Calculated properties

Within r²SCAN+rVV10, a shorted thin-film capacitor of wurtzite-structured Zn0.67Mg0.33O(0001) with Ti-terminated TiC(111) as top and bottom electrodes (8 cation planes, zigzag-chain ordering, coherently strained B1 TiC, single domain, planes numbered from the P-tail interface) (remark: not checked against measurements; the electrode is strained by up to 6.1%; an interface reacted) is found to have a density of states at the Fermi level in cation plane 1 of 0.015 per eV per cation, a density of states at the Fermi level in cation plane 2 of 0.0060 per eV per cation, a density of states at the Fermi level in cation plane 3 of 0.0030 per eV per cation, a density of states at the Fermi level in cation plane 4 of 0.0012 per eV per cation, a density of states at the Fermi level in cation plane 5 of 0.00069 per eV per cation and a density of states at the Fermi level in cation plane 6 of 0.0049 per eV per cation.